Computed values

At the the spin-polarised Bethe-Salpeter equation (on G0W0's levels from HSE06) level, AlF$_{12}$OsSr$_{2}$ (P$\bar{3}$, no. 147) shows an energy of the lowest d-d exciton by the Bethe-Salpeter equation of 4.16 eV. At the the spin-polarised Bethe-Salpeter equation (on G0W0's levels from HSE06) level, Ca9MnO8(AsO4)2 (R-3m) shows an energy of the lowest d-d exciton by the Bethe-Salpeter equation of 2.74 eV. According to the spin-polarised Bethe-Salpeter equation (on G0W0's levels from HSE06), BaO$_{9}$Si$_{3}$Tc (P$\bar{6}$c2, no. 188) has an energy of the lowest d-d exciton by the Bethe-Salpeter equation of 3.45 eV. According to the spin-polarised Bethe-Salpeter equation (on G0W0's levels from HSE06), KOsF6 (R-3) has an energy of the lowest d-d exciton by the Bethe-Salpeter equation of 4.32 eV. At the the spin-polarised Bethe-Salpeter equation (on G0W0's levels from HSE06) level, Na3MnF6 (P21/c) shows an energy of the lowest d-d exciton by the Bethe-Salpeter equation of 0.58 eV.